Simulation summary

Task: estimate the B2GP-PLYP-D3(BJ)//ωB97X-D3(BJ) result for the gas-phase dissociative ionization e⁻ + HfH4 → HfH3 + H⁺ + 2 e⁻ (remark: not checked against measurements).
Answer: thermochemical threshold Eth(0 K) 16.89 eV